DFT results

[r²SCAN] a-InZnO (In:Zn = 5:1), In atom (bonded to 6 O; to 5 O without the defect; 3.78 Å from the defect) at an O vacancy (charge 0; the missing O was bonded to 3 In; nearest metals In at 1.5 Å, In at 1.9 Å, In at 2.7 Å, In at 2.8 Å and Zn at 2.9 Å) (remark: such values missed their lab check, which had only other elements; a learned potential made the glass): ¹¹⁵In quadrupolar coupling constant C_Q = 110 MHz, EFG asymmetry parameter η = 0.66